DFT results

crystal	space group	system	functional	oxygen-17 hyperfine interaction tensor eigenvalue closest to zero [MHz]	oxygen-17 hyperfine interaction tensor eigenvalue with the middle absolute value [MHz]	oxygen-17 hyperfine interaction tensor eigenvalue farthest from zero [MHz]	core-polarization contribution to the ¹⁷O isotropic hyperfine coupling constant [MHz]
α-quartz silicon dioxide	P3_221, no. 154	C_{O}–C_{O}, charge -1, spin 1/2, about C1 symmetry, nucleus: O with 2 Si at 1.60 to 1.65 Å, 2.86 Å from the atom with the most spin	HSE06	-7.46	-7.64	-18.6	2.69